DFT results

Formula; Symmetry; Functional; Result
SrCaMn2O6; Cmmm, #65; r²SCAN+U; "largest local spin moment inside an integration sphere 2.49 μB; min E(other magnetic orders) − min E(altermagnetic orders) -17 meV per magnetic atom"
RhZnSn; P4/nmm; r2SCAN; "Rh 4d partial density of states at the Fermi level per eV per Rh atom 0.45; Zn 3d partial density of states at the Fermi level per eV per Zn atom 0.009; Sn 5s partial density of states at the Fermi level per eV per Sn atom 0.094; Sn 5p partial density of states at the Fermi level per eV per Sn atom 0.33"
CrCo3Ni12; P4/mmm; r2SCAN; "Cr 3d orbital occupancy per atom 5.2; barycentre of the filled part of the Cr 3d band referenced to the Fermi energy -1.92 eV; Co 3d orbital occupancy per atom 7.7; barycentre of the filled part of the Co 3d band referenced to the Fermi energy -3.24 eV; Ni 3d orbital occupancy per atom 8.8; barycentre of the filled part of the Ni 3d band referenced to the Fermi energy -2.43 eV"
La4CuAl3O12; Im-3m; HSE06; theoretical band gap 2.74 eV